Simulation summary

* thermal ALD recipe for CoSi$_{2}$ on silicon-terminated CoSi$_{2}$(111) with Co(iPr-amd)2 dosed before SiH$_{3}$N(CH$_{3}$)$_{2}$, doses: 10 Pa for 2 s then 100 Pa for 10 s, with 5 s purges, iPr-amd: N,N'-diisopropylacetamidinate: a mean-field microkinetic model on optB88-vdW//rev-vdW-DF2 (worse than guessing on published processes) (remark: this model missed its lab check; growth from the precursor alone may be false; the precursor already loosens a ligand as it lands; the model has no sink for the precursor's carbon, so any that stays limits growth; saturation is unsure, as dense layers rebuild the surface; no growth of CoSi2, with solid C favoured; that may be false, as this functional puts deposition too far uphill) net Co growth per cycle at 200 °C 0.00 atoms/nm², net Si growth per cycle at 200 °C 0.00 atoms/nm²